Simulation summary

optB88-vdW//rev-vdW-DF2 predicts that the reaction MoH2Cp2* → MoH2(cyclo[CCHCHCHCH])(Cp)* + H* on Si-terminated tetragonal MoSi2(112) (remark: the same calculation in rev-vdW-DF2 missed its lab check; the surface itself rearranges; the barrier may be too low, as DFT didn't follow the whole path; a much lower path may exist) has an activation barrier from the adsorbed reactant of 1.30 eV and an energy of the transition state relative to the gas-phase reactant of -0.10 eV.
optB88-vdW//rev-vdW-DF2 predicts that I transfer from adsorbed SiH2I to the Ni/Si-terminated NiSi(010) surface (unit cell with b < a < c) to give SiH2* and I* (remark: the same calculation in rev-vdW-DF2 missed its lab check) has an activation barrier from the adsorbed reactant of 0.29 eV.
rev-vdW-DF2 predicts that dissociation of adsorbed Cu(CH3N(CH3)CH2C(CH3)O) into Cu* and CH3N(CH3)CH2C(CH3)O* on Cu(111) (remark: this method missed its lab check; DFT didn't follow the whole path) has an activation barrier from the adsorbed reactant of 0.74 eV.
rev-vdW-DF2 predicts that the reaction Al(C2H5)(dmap)* → Al(C2H5)* + dmap* on Al-terminated θ-CuAl2(001) (dmap: 1-dimethylamino-2-propoxide) (remark: this method missed its lab check; DFT didn't follow the whole path) has an activation barrier from the adsorbed reactant of 0.99 eV.
RPBE//rev-vdW-DF2 gives the elementary step CCHCHCHCCHCHC* → CCHCHCHC* + CHCHC* on Rh(111) at an I precoverage of 3.0 nm⁻² (1.01 nm² cell) an activation barrier from the adsorbed reactant of 0.96 eV, a reverse activation barrier from the separately adsorbed products of 1.68 eV and an energy of the transition state less that on the clean surface, both relative to the gas of 0.87 eV.
RPBE//rev-vdW-DF2 predicts that the dissociation step *COH → *OH + *C on the (321) facet of Mo has an activation barrier from the adsorbed reactant of 0.27 eV.
optB88-vdW//rev-vdW-DF2 gives the reaction SiI2* → SiI* + I* on Si-terminated ZrSi2(021) (axes c < a < b) (remark: the same calculation in rev-vdW-DF2 missed its lab check) an activation barrier from the adsorbed reactant of 0.01 eV and an energy of the transition state relative to the gas-phase reactant of -2.43 eV.
optB88-vdW//rev-vdW-DF2 gives the decomposition of adsorbed SiIOC(CH3)(CHC(CH3)(O)) to adsorbed SiOC(CH3)(CHC(CH3)(O)) and an adsorbed iodine atom on the silicon-terminated (011) surface of PtSi (indexed with b < a < c) (remark: the same calculation in rev-vdW-DF2 missed its lab check) an activation barrier from the adsorbed reactant of 0.31 eV.